Calculated properties

anatase (TiO₂), (110) facet, 8.0 Å thick / HSE06 / calculated lowest direct bandgap 4.140 eV [experiment: bulk TiO2 (anatase, I41/amd): smallest direct gap 3.5 eV]
(111)-oriented W₃Ni surface (Pm3̄m, no. 221), 6.7 Å thick / EAM (force field) / γ_surf 2.1 J/m^2